Computed values

| Formula | Space group | Case | Functional | Remark | Defect formation energy [eV] |
|---|---|---|---|---|---|
| SrHfCu2Sb4 | #99 | neutral antimony vacancy (site 2 of 3), 32-atom supercell, elemental reference states | PBE | - | 0.69 |
| CaMg4O5 | #166 | neutral calcium on the magnesium site (site 2 of 2), 40-atom supercell, elemental reference states | PBE+D3 | doubtful: it includes the strain energy of another functional's geometry | 0.27 |
| Ir2PdCuB2 | #9 | neutral copper on the boron site (next to 1 Cu, 4 Ir and 2 Pd), 24-atom supercell, elemental reference states | vdW-DF-cx | doubtful: it includes the strain energy of another functional's geometry | 3.42 |
| Ta3Nb2VN6 | #143 | neutral niobium vacancy (6-fold site), 36-atom supercell, elemental reference states | PET-OMat-S (machine-learned potential) | - | 3.40 |
| Ge5Si | #4 | neutral germanium vacancy (site 2 of 4), supercell size: 24 atoms, chemical potential limit: Ge-rich | PET-OMat-S (machine-learned potential) | - | 2.67 |
| NbC | #139 | neutral nitrogen interstitial defect, C-rich chemical potentials, 32 atoms per supercell, biaxial ε∥ = +1.6% in (001) | PET-OMat-S (machine-learned potential) | - | 3.50 |
| Ge3N4 | I-43d | neutral N vacancy, 28-atom cell, Ge-rich | rev-vdW-DF2 | doubtful: it includes the strain energy of another functional's geometry | 2.24 |
| HfTiO4 | #4 | neutral oxygen interstitial, 24-atom supercell, elemental reference states | r2SCAN+rVV10 | doubtful: it includes the strain energy of another functional's geometry | 1.73 |
| Rb3NaMg4F12 | #229 | neutral copper interstitial defect, 40-atom supercell, elemental reference states | PBE | - | 4.94 |
| Ge3Si3N8 | P-6 | neutral Si-on-Ge antisite, 28-atom cell, from the pure elements | PBE+D3(BJ) | doubtful: it includes the strain energy of another functional's geometry | -2.87 |
| NbSi3C4 | P3m1 | neutral C vacancy (site 2 of 4), 32-atom cell, from the pure elements | MACE-MPA-0 (machine-learned potential) | - | 1.98 |
| WMo3Se2Te6 | #25 | neutral hydrogen interstitial defect, 24-atom supercell, elemental reference states | r2SCAN+rVV10 | doubtful: it includes the strain energy of another functional's geometry | 0.65 |
| stannite CuZn2InSe4 | - | neutral zinc vacancy, 32-atom supercell, elemental reference states | r2SCAN+D3(BJ)-ATM+SOC | doubtful: it includes the strain energy of another functional's geometry | 2.59 |
| MgZnO2 | #115 | neutral oxygen vacancy, 32-atom supercell, elemental reference states | PBE | doubtful: it includes the strain energy of another functional's geometry | 4.44 |
| Sn3Si5 | #38 | neutral tin vacancy (next to 3 Si and 1 Sn), supercell size: 32 atoms, chemical potential limit: Si-rich | PBEsol | - | 2.08 |
| HgZnSSe | #160 | neutral sulfur vacancy, 28-atom supercell, elemental reference states | PBE+D3(BJ) | doubtful: it includes the strain energy of another functional's geometry | 2.24 |
| Ti2HfCN2 | #164 | neutral carbon vacancy, 24-atom supercell, elemental reference states | optB88-vdW | - | 1.77 |
| Sc3InN4 | #139 | neutral indium on the scandium site (site 2 of 2), 32-atom supercell, elemental reference states | PBEsol | - | 4.70 |
| rock salt PbSe | - | neutral selenium vacancy, supercell size: 32 atoms, chemical potential limit: Pb-rich | PET-OMat-S (machine-learned potential) | - | 1.10 |
| zinc-blende CdS | F-43m | neutral S vacancy, 32-atom cell, S-rich | PBEsol | - | 2.83 |
| Si3GeO8 | #5 | neutral silicon vacancy (site 2 of 2), 24-atom supercell, elemental reference states | PBE | - | 15.67 |
| Ga2Al3P3As2 | #8 | neutral gallium vacancy (next to 2 As and 2 P), 30-atom supercell, elemental reference states | PBE+D3(BJ) | doubtful: it includes the strain energy of another functional's geometry | 4.22 |
| normal spinel MgIn2O4 | - | neutral oxygen vacancy, 28-atom supercell, elemental reference states | r²SCAN | - | 4.81 |
| GeSiO4 | #65 | neutral germanium on the silicon site, 24-atom supercell, elemental reference states | MACE-MPA-0 (machine-learned potential) | - | 3.03 |
| Sr3AsBr3 | Pm-3m | neutral Br interstitial, 28-atom cell, from the pure elements | PBEsol | - | -0.89 |
| LiZn3 | #194 | neutral zinc vacancy, supercell size: 24 atoms, chemical potential limit: Zn-rich | PBEsol | doubtful: it includes the strain energy of another functional's geometry | 1.01 |
| TiTaSiGe | Pmm2 | neutral Ti-on-Ta antisite, 32-atom cell, from the pure elements | PBE | doubtful: it includes the strain energy of another functional's geometry | -0.68 |
| HfSiS | #129 | neutral silicon vacancy, biaxially strained by -1% in the (001) plane, supercell of 24 atoms, pure-element chemical potentials | LDA | doubtful: it includes the strain energy of another functional's geometry | 2.38 |
| Al4Sb3P | #111 | neutral aluminum vacancy, biaxially strained by -1% in the (001) plane, supercell of 32 atoms, pure-element chemical potentials | PET-OMat-S (machine-learned potential) | - | 2.36 |
| BiSb3Se4Te2 | - | neutral antimony vacancy (site 1 of 3) in a sheet, 20-atom supercell, elemental reference states | MACE-MPA-0 (machine-learned potential) | - | 1.35 |
| YZrCl2 | - | neutral yttrium on the zirconium site in a sheet, 36-atom supercell, elemental reference states | PET-OMAD-S (machine-learned potential) | - | -0.42 |
| TiTa2NbAl12 | Pmmm | neutral Al vacancy (site 5 of 6), 32-atom cell, from the pure elements | SCAN | doubtful: it includes the strain energy of another functional's geometry | 2.54 |